{"compound": "AgBiTe2", "space_group": "P2/m", "method": "r²SCAN+rVV10", "net spin moment [μB per atom]": 0.00}
{"compound": "Cs5Zr2Br2F11", "space_group": "I4/mmm", "method": "DFT (r2SCAN)", "net spin moment [μB per atom]": 0.00}
{"compound": "YFe4B4", "space_group": "P42/nmc", "method": "DFT (r2SCAN)", "remark": "the magnetic order is undecided", "net spin moment [μB per atom]": 0.04}
{"compound": "Rb4Ra2SnAs4", "space_group": "Cc", "method": "r²SCAN+rVV10", "net spin moment [μB per atom]": 0.00}
{"compound": "PrAlSi2", "space_group": "P-3m1", "method": "DFT (r2SCAN)", "remark": "4f moments left out", "net spin moment [μB per atom]": 0.00}
{"compound": "Ni3O2(AsO4)", "space_group": "P-1", "method": "r²SCAN+U", "remark": "the magnetic order is undecided", "net spin moment [μB per atom]": 0.00}
{"compound": "ReIrGa6", "space_group": "Pmn2_1", "method": "DFT (r2SCAN)", "net spin moment [μB per atom]": 0.00}
{"compound": "Li2HfN2", "space_group": "R-3m", "method": "DFT (r2SCAN)", "net spin moment [μB per atom]": 0.00}
{"compound": "MnO2", "space_group": "C2/m", "method": "DFT (r2SCAN)", "remark": "the magnetic order is undecided", "net spin moment [μB per atom]": 0.20}
{"compound": "YCuTeSe", "space_group": "Pnma", "method": "DFT (r2SCAN)", "net spin moment [μB per atom]": 0.00}
{"compound": "AgPaS3", "space_group": "Cmcm", "method": "DFT (r2SCAN)", "net spin moment [μB per atom]": 0.00}
{"compound": "Lu2YPt2", "space_group": "P3m1", "method": "DFT (r2SCAN)", "net spin moment [μB per atom]": 0.00}
{"compound": "EuPaO4", "space_group": "I4_1/amd", "method": "DFT (r2SCAN)", "remark": "the magnetic order is undecided", "net spin moment [μB per atom]": 1.00}
{"compound": "TbIrAl4Si2", "space_group": "P4/mmm", "method": "DFT-PBE", "remark": "4f moments left out", "net spin moment [μB per atom]": 0.00}
{"compound": "W2Te3S", "space_group": "Pm", "method": "r²SCAN+rVV10", "net spin moment [μB per atom]": 0.00}
{"compound": "ScNbN2", "space_group": "R-3m", "method": "DFT (r2SCAN)", "net spin moment [μB per atom]": 0.00}
{"compound": "NaCu2TaSe4", "space_group": "I-42m", "method": "vdW-DF-cx", "net spin moment [μB per atom]": 0.00}
{"compound": "NdRh2Si2", "space_group": "I4/mmm", "method": "DFT (r2SCAN)", "remark": "4f moments left out", "net spin moment [μB per atom]": 0.00}
{"compound": "Ba3PtPo2", "space_group": "P-3m1", "method": "r²SCAN+rVV10", "net spin moment [μB per atom]": 0.00}
{"compound": "K2Ni(CN)2", "space_group": "I4/mmm", "method": "DFT (r2SCAN)", "net spin moment [μB per atom]": 0.00}
{"compound": "Li2CaCrO4", "space_group": "I-42m", "method": "DFT (r2SCAN)", "net spin moment [μB per atom]": 0.00}
{"compound": "Li2SO4", "space_group": "Cmcm", "method": "DFT-PBE", "net spin moment [μB per atom]": 0.00}
{"compound": "EuInAlS4", "space_group": "Ama2", "method": "r²SCAN+rVV10", "remark": "the magnetic order is undecided", "net spin moment [μB per atom]": 1.00}
{"compound": "CrMnGaC", "space_group": "P6_3mc", "method": "DFT (r2SCAN)", "net spin moment [μB per atom]": 0.00}